compound & case & functional & remark & Mo 3d5/2 core-level binding energy relative to EF (calibrated against one experimental peak) [eV] & ΔEB(Mo 3d5/2) relative to the substrate line [eV] & initial-state contribution to the Mo 3d5/2 core-level shift relative to the substrate peak [eV] & final-state component of the Mo 3d5/2 CLS (referenced to the substrate line) [eV] \\
\hline
Mo(110) with one threefold-site O atom per two top-layer Mo atoms (2×1 periodicity) & surface Mo atom (bonded to H, O and 10 Mo; 1.1 Å below the adsorbate-free surface's top heavy atom) beside the adsorbed product of the step N2H4 → NHNH2* + H* (N2H4 dissociates at a bond to H), coverage = 0.89/nm2 & r²SCAN ΔSCF on r²SCAN+rVV10 geometries & the product may have lower forms & 228.10 & 0.21 & 0.27 & -0.06 \\